First-principles data

A Br atom occupying a Se lattice site in TiSnS3Se in P3m1 (1 of 4 replaced) was studied in PBE+D3(BJ) (remark: doubtful), where its net spin moment of the cell equals 0.116 μB and its largest spin moment on one atom equals 0.029 μB.
A neutral F interstitial defect in layered LiCoO2 (supercell of 28 atoms) was studied in r²SCAN+rVV10, where its net spin moment of the cell equals 1 μB and its largest spin moment on one atom equals 0.397 μB.
Within PBE+D3(BJ), a P atom occupying an O lattice site (next to 1 Cd and 3 Zn) in ordered Cd0.5Zn0.5O in R3m (25% P doping) (remark: doubtful) is found to have a net spin moment of the cell of 0.182 μB and a largest spin moment on one atom of 0.145 μB.
Within PBE, a Bi atom occupying a Sn lattice site in Cu2HgSnS4 in I-42m (1 of 4 replaced) (remark: doubtful: the moment doesn't fit the electron count, so bands are partly filled on this k-mesh) is found to have a net spin moment of the cell of 0.501 μB and a largest spin moment on one atom of 0.040 μB.